[optB88-vdW//rev-vdW-DF2] the reaction cyclo[CH(SiCl3)CHCHCHCH]* → (Cp)* + SiCl3* on Si/Ti-terminated C54-TiSi2(131) (axes a < b < c) (remark: the same calculation in rev-vdW-DF2 missed its lab check): activation energy from the adsorbed reactant = 0.31 eV, apparent activation barrier, referenced to the gas-phase reactant = -1.59 eV
[rev-vdW-DF2] dissociation of adsorbed Rh(hfac)(CO)2 into adsorbed Rh(CF3C(O)CC(CF3)O)(CO)2 and adsorbed H on Rh(111) carrying 5.7 preadsorbed CO per nm², 1.57 nm² cell, hfac: hexafluoroacetylacetonate (remark: this method missed its lab check on clean surfaces' barriers; the barrier may be too high, as the path starts above the reactants' lowest state): activation energy from the adsorbed reactant = 1.36 eV, apparent activation barrier, referenced to the gas-phase reactant = -1.10 eV, difference in gas-referenced transition-state energy between the covered and clean surfaces (covered − clean) = 0.91 eV
[optB88-vdW//rev-vdW-DF2] surface reaction Ir(cyclo[CCHCHCHCH])(cod)(ads) → Ir(cod)(ads) + cyclo[CCHCHCHCH](ads) on Ir(100), cod: 1,5-cyclooctadiene (remark: the same calculation in rev-vdW-DF2 missed its lab check; an adsorbate's ring lies on the surface, and has nearly left its metal; only an estimate, as no saddle converged): activation energy from the adsorbed reactant = 0.31 eV
[rev-vdW-DF2] the reaction Al(CH3)(Cp)* → Al(Cp)* + CH3* on Al/Cu-terminated θ-CuAl2(101) (remark: this method missed its lab check): activation energy from the adsorbed reactant = 0.59 eV
[rev-vdW-DF2] surface reaction CH3OH_ads → CH3O_ads + H_ads on Ru(10-15) with 8.9 × 10¹⁴ cm⁻² of preadsorbed CO, in-plane cell area 1.35 nm² (remark: this method missed its lab check on clean surfaces' barriers; the layer rearranges into a higher form than its reference, and a lower one may exist; the search may have missed a lower arrangement of the layer): activation energy from the adsorbed reactant = 0.62 eV, reverse activation barrier from the separately adsorbed products = 0.98 eV, difference in gas-referenced transition-state energy between the covered and clean surfaces (covered − clean) = 0.28 eV
[rev-vdW-DF2] the reaction Co(acac)3* → Co(acac)2* + acac* on Co/Si-terminated CoSi(100) precovered with 2.6 CH3 per nm², 1.56 nm² cell, acac: acetylacetonate (remark: this method missed its lab check on clean surfaces' barriers; the surface itself rearranges; DFT didn't follow the whole path; an earlier saddle may be higher): activation energy from the adsorbed reactant = 1.11 eV
[optB88-vdW//rev-vdW-DF2] breakdown of Al(C2H5)3Cl already adsorbed on Al/Ru-terminated RuAl(110) into Al(C2H5)2Cl* and C2H5* (remark: the same calculation in rev-vdW-DF2 missed its lab check; a bond is so stretched that an adsorbate may be little more than its pieces): activation energy from the adsorbed reactant = 0.25 eV
[RPBE//rev-vdW-DF2] the reaction MoO2(acac)2* → MoO2(CH3C(O)CC(CH3)O)(acac)* + H* on Mo(110) precovered with 1.1 acac per nm², 1.75 nm² cell, acac: acetylacetonate (remark: the program warned about an electronic state; the barrier may be far too high, as the path may not begin at the reactant's lowest pose; the search may have missed a lower arrangement of the layer): activation energy from the adsorbed reactant = 0.63 eV